{"compound": "bare θ-TaN(0001), ending in Ta", "system": "ordered monolayer of the carboxylic acid C5H10O2 (R-COOH → RCOO* + ½ H2, R = butyl), 4.48 molecules per nm², 1 per cell", "method": "rev-vdW-DF2", "remark": "not checked against measurements", "work function of the bare surface [eV]": 5.30}
{"compound": "bare TiN(100)", "system": "ordered monolayer of the carboxylic acid C12H25NO2 (R-COOH → RCOO* + ½ H2, R = 11-aminoundecyl), 3.74 molecules per nm², 1 per cell", "method": "optB88-vdW on rev-vdW-DF2 geometries", "remark": "not checked against measurements; noisy by about 0.05 eV", "work function of the bare surface [eV]": 3.20}